crystal; system; theory; remark; log10 of the pseudo-first-order Eyring rate constant per bond in s⁻¹ at 80 °C and 1 mol/L etchant
aqueous-phase H₂O₂ oxidation of the Si(SiH₃)(OH)₂-SiH₃ cluster model of Si at its Si-Si bond; 4 further explicit waters, etchant at 1 mol/L, multistep oxidation; LC-ωPBE-D3(BJ)/SMD//B3LYP-D4; "this method missed its lab check; the change with temperature is unreliable"; -4.9